r2SCAN gives YPt4In4 (P63/mmc, no. 194) a magnetization M of 0.0 μB per atom. r2SCAN+U predicts that VReF6 (R-3, no. 148) has a largest atom-resolved magnetic moment of 2.21 μB, a saturation magnetisation μ_0M_s of 0.00 T and a lowest energy among non-FM spin configurations, referenced to FM of -64.9 meV per magnetic atom.